Computed values

BaAg2Te2 (Pnma), (210) surface by r²SCAN+rVV10 → ionization energy 4.73 eV